HSE gives an aluminum interstitial defect (Al_i) in rutile MgF2 [#136] (remark: this charge state isn't settled) a nearest-neighbour Al–F distance, charge state +3 of 1.73 Å and a nearest-neighbour Al–F distance, charge state +1 of 1.81 Å.